{"compound": "a-In–Ga–Zn–O with cation ratio In:Ga:Zn = 10:1:1", "system": "Zn atom (bonded to 4 O at 1.92 to 2.06 Å), melt-quench model no. 4, without defects", "method": "LAK on r2SCAN geometries", "remark": "such values missed their lab check; a learned potential made the glass", "quadrupole coupling C_Q of ⁶⁷Zn [MHz]": 17.6}
{"compound": "a-In–Ga–Zn–O with cation ratio In:Ga:Zn = 1:3:2", "system": "Zn atom (bonded to 4 O; 2.66 Å from the defect) at interstitial H (charge +1; as a hydroxyl; nearest metals Ga at 2.3 Å, Zn at 2.7 Å, In at 2.7 Å, Ga at 2.9 Å and In at 2.9 Å)", "method": "DFT (r2SCAN)", "remark": "such values missed their lab check; a learned potential made the glass", "quadrupole coupling C_Q of ⁶⁷Zn [MHz]": -20.3, "field-gradient asymmetry η": 0.16}
{"compound": "a-In–Ga–Zn–O with cation ratio In:Ga:Zn = 1:1:2", "system": "Zn atom (bonded to 4 O at 1.83 to 2.21 Å), melt-quench model no. 1, without defects", "method": "HSE06 on r2SCAN geometries", "remark": "such values missed their lab check; a learned potential made the glass", "quadrupole coupling C_Q of ⁶⁷Zn [MHz]": -36.8}
{"compound": "low-density amorphous InGaZnO₄ (5.24 g/cm³)", "system": "Zn atom (bonded to 5 O; 3.96 Å from the defect) at interstitial H (charge -1; as H on metal; nearest metals Ga at 1.6 Å, Ga at 2.5 Å, In at 2.7 Å, Ga at 3.2 Å and Ga at 3.8 Å)", "method": "HSE06 on r2SCAN geometries", "remark": "such values missed their lab check; a learned potential made the glass; usually not the lowest form at this charge", "quadrupole coupling C_Q of ⁶⁷Zn [MHz]": 16.4}
{"compound": "a-In–Ga–Zn–O with cation ratio In:Ga:Zn = 2:1:1", "system": "Zn atom (bonded to 5 O; 3.73 Å from the defect) at an O vacancy holding one H (charge +1; as H on metal; the missing O was bonded to 2 Ga and 1 Zn; nearest metals Ga at 1.9 Å, Zn at 1.9 Å, Ga at 2.4 Å, Ga at 2.4 Å and Ga at 3.4 Å)", "method": "DFT (r2SCAN)", "remark": "such values missed their lab check; a learned potential made the glass", "quadrupole coupling C_Q of ⁶⁷Zn [MHz]": -20.1, "field-gradient asymmetry η": 0.64}
{"compound": "amorphous In-Ga-Zn oxide (In:Ga:Zn = 2:2:1)", "system": "Zn atom (bonded to 4 O; 3.65 Å from the defect) at interstitial H (charge -1; as H on metal; nearest metals Zn at 1.6 Å, In at 2.1 Å, Ga at 2.7 Å, In at 2.8 Å and In at 3.3 Å)", "method": "DFT (r2SCAN)", "remark": "such values missed their lab check; a learned potential made the glass; usually not the lowest form at this charge; includes a lasting rearrangement of the glass", "quadrupole coupling C_Q of ⁶⁷Zn [MHz]": -16.0, "field-gradient asymmetry η": 0.36}
{"compound": "amorphous GaZnO_x (Ga/Zn = 5/1)", "system": "Zn atom (bonded to 4 O; to 5 O without the defect; 2.43 Å from the defect) at interstitial H (charge +1; as a hydroxyl; nearest metals Ga at 2.3 Å, Ga at 2.4 Å, Zn at 2.4 Å, Ga at 2.7 Å and Ga at 2.8 Å)", "method": "LAK on r2SCAN geometries", "remark": "such values missed their lab check; a learned potential made the glass", "quadrupole coupling C_Q of ⁶⁷Zn [MHz]": -21.0}
{"compound": "amorphous GaZnO_x (Ga/Zn = 1/5)", "system": "Zn atom (neighbours O at 1.92, 1.95, 1.95 and 2.18 Å; nearest metal Zn at 2.84 Å; 3.42 Å from the defect) at an O vacancy (charge +2; the missing O was bonded to 4 Zn; nearest metals Zn at 2.3 Å, Zn at 2.7 Å, Zn at 2.8 Å, Zn at 3.4 Å and Zn at 3.7 Å)", "method": "LAK on r2SCAN geometries", "remark": "such values missed their lab check; a learned potential made the glass", "quadrupole coupling C_Q of ⁶⁷Zn [MHz]": 29.2, "field-gradient asymmetry η": 0.08}
{"compound": "amorphous In-Ga-Zn oxide (In:Ga:Zn = 5:1:6)", "system": "Zn atom (bonded to 5 O; to 4 O without the defect; 2.61 Å from the defect) at interstitial H (charge +1; as a hydroxyl; nearest metals Zn at 2.6 Å, Ga at 2.7 Å, Zn at 2.8 Å, Zn at 2.8 Å and In at 2.9 Å)", "method": "DFT (r2SCAN)", "remark": "such values missed their lab check; a learned potential made the glass", "quadrupole coupling C_Q of ⁶⁷Zn [MHz]": -26.7, "field-gradient asymmetry η": 0.42}
{"compound": "a-In–Ga–Zn–O with cation ratio In:Ga:Zn = 1:2:1", "system": "Zn atom (bonded to 4 O; 2.70 Å from the defect) at interstitial H (charge +1; as a hydroxyl; nearest metals Zn at 2.4 Å, Zn at 2.5 Å, Zn at 2.7 Å, Ga at 3.1 Å and Ga at 3.1 Å)", "method": "HSE06 on r2SCAN geometries", "remark": "such values missed their lab check; a learned potential made the glass", "quadrupole coupling C_Q of ⁶⁷Zn [MHz]": -13.8}
{"compound": "amorphous In-Zn oxide (In:Zn = 1:3)", "system": "Zn atom (bonded to 4 O; 3.98 Å from the defect) at interstitial H (charge -1; as H on metal; nearest metals Zn at 1.6 Å, Zn at 1.8 Å, Zn at 1.8 Å, Zn at 2.5 Å and Zn at 3.3 Å)", "method": "LAK on r2SCAN geometries", "remark": "such values missed their lab check; a learned potential made the glass; usually not the lowest form at this charge", "quadrupole coupling C_Q of ⁶⁷Zn [MHz]": 24.0}
{"compound": "amorphous GaZnO_x (Ga/Zn = 1/1)", "system": "Zn atom (bonded to 4 O; 3.83 Å from the defect) at an O vacancy holding one H (charge +1; as H on metal; the missing O was bonded to 3 Ga; nearest metals Ga at 1.7 Å, Ga at 2.0 Å, Ga at 2.7 Å, Zn at 3.2 Å and Zn at 3.2 Å)", "method": "DFT (r2SCAN)", "remark": "such values missed their lab check; a learned potential made the glass", "quadrupole coupling C_Q of ⁶⁷Zn [MHz]": -24.6, "field-gradient asymmetry η": 0.79}
{"compound": "a-In–Ga–Zn–O with cation ratio In:Ga:Zn = 2:1:3", "system": "Zn atom (bonded to 4 O; 3.49 Å from the defect) at interstitial H (charge +1; as a hydroxyl; nearest metals Zn at 2.5 Å, Zn at 2.5 Å, In at 2.7 Å, Zn at 2.7 Å and In at 3.0 Å)", "method": "LAK on r2SCAN geometries", "remark": "such values missed their lab check; a learned potential made the glass", "quadrupole coupling C_Q of ⁶⁷Zn [MHz]": -10.8}
{"compound": "a-In–Ga–Zn–O with cation ratio In:Ga:Zn = 4:2:3", "system": "Zn atom (bonded to 3 O at 1.80 to 1.97 Å), melt-quench model no. 1, without defects", "method": "HSE06 on r2SCAN geometries", "remark": "such values missed their lab check; a learned potential made the glass", "quadrupole coupling C_Q of ⁶⁷Zn [MHz]": 52.5}
{"compound": "a-In–Ga–Zn–O with cation ratio In:Ga:Zn = 3:1:1", "system": "Zn atom (bonded to 4 O; 2.78 Å from the defect) (the higher in coupling of 2 such) at an O vacancy holding two H (charge 0; as two H on metals; the missing O was bonded to 1 In and 3 Zn; nearest metals Zn at 1.9 Å, Zn at 2.1 Å, In at 2.1 Å, Zn at 2.8 Å and Zn at 3.3 Å)", "method": "HSE06 on r2SCAN geometries", "remark": "such values missed their lab check; a learned potential made the glass", "quadrupole coupling C_Q of ⁶⁷Zn [MHz]": 27.2}
{"compound": "a-In–Ga–Zn–O with cation ratio In:Ga:Zn = 1:1:4", "system": "Zn atom (bonded to 4 O; 2.50 Å from the defect) at an O vacancy holding two H (charge +2; as one H on metal and a hydroxyl; the missing O was bonded to 1 In and 3 Zn; nearest metals Zn at 1.9 Å, Zn at 2.0 Å, Zn at 2.4 Å, In at 2.6 Å and Ga at 3.1 Å)", "method": "DFT (r2SCAN)", "remark": "such values missed their lab check; a learned potential made the glass", "quadrupole coupling C_Q of ⁶⁷Zn [MHz]": -20.0, "field-gradient asymmetry η": 0.57}